First-principles data

r2SCAN+rVV10 gives a vacuum-separated Hf₀.₅Zr₀.₅O₂ (111) slab containing 5 cation layers and constructed from the monoclinic structure (space group P21/c) (alternating Hf/Zr layers, coverage of 4 HF per 49 Å² surface cell on each side) (remark: not checked against measurements) a surface stress f_xx (x along the 7.29 Å cell edge, tensile > 0) of -1.32 N/m, a surface stress component perpendicular to the 7.29 Å axis (positive in tension) of -0.33 N/m and a surface shear stress magnitude along the 7.29 Å cell vector of 0.10 N/m.